First-principles data

- H interstitial defect near the Al2O3–In0.5Ga0.5As(110) interface, 0.2 Å into the amorphous Al2O3 from interface 2, the lower (110) face of In0.5Ga0.5As against Al2O3, bonded to 1 As at charge +1, bonded to 1 Al + 1 Ga at charge -1: HSE06 (remark: one site in one model; a metastable level; includes a wider rearrangement of the stack; the H stays a proton, with its electrons on the stack's own atoms; this method missed its lab check; includes rebonding) vertical level above valence band of In0.5Ga0.5As (charge 0 to -1) 1.34 eV, relaxation energy after the vertical transition (charge 0 to -1) 1.32 eV, mass-weighted displacement ΔQ between the charge states (0/-1) 30.1 amu^½ Å
- P on In's site near the interface of pseudomorphic In0.5Ga0.5As on InP(001), 3.8 Å into the InP from interface 1, at a site bonded to 4 P: HSE06 (remark: one site in one model; this method missed its lab check; includes rebonding) vertical level above valence band of In0.5Ga0.5As (charge +2 to +1) 0.71 eV, relaxation energy after the vertical transition (charge +2 to +1) 0.28 eV, vertical level above valence band of In0.5Ga0.5As (charge +1 to +2) -0.06 eV, relaxation energy after the vertical transition (charge +1 to +2) 0.49 eV, mass-weighted displacement ΔQ between the charge states (+2/+1) 4.2 amu^½ Å